Calculated properties

Mg on Si's site next to interstitial H in 4H-SiC [P63mc] (in its lowest form at each charge) was studied in r²SCAN (remark: not checked against measurements), where its relaxation volume (charge +1, Fermi level at the valence band top) equals 9.1 Å³, its relaxation volume (charge +1, Fermi level at the conduction band bottom) equals 9.5 Å³, its slope of the formation energy with tensile biaxial strain in the (001) plane (charge +1, Fermi level at the valence band top) equals -293 meV/%, its slope of the formation energy with tensile strain under uniaxial stress along [100] (charge +1, Fermi level at the valence band top, minimum over orientations) equals -120 meV/% and its slope of the formation energy with tensile strain under uniaxial stress along [100] (charge +1, Fermi level at the valence band top, maximum over orientations) equals -113 meV/%.
Within HSE, Si replacing Hf adjacent to Ti replacing Hf in monoclinic HfO2 (in its lowest form at each charge) (remark: not checked against measurements) is found to have a relaxation volume (charge 0) of -4.6 Å³, a slope of the formation energy with tensile biaxial strain in the (001) plane (charge 0) of 179 meV/% and a slope of the formation energy with tensile strain under uniaxial stress along [100] (charge 0) of 2 meV/%.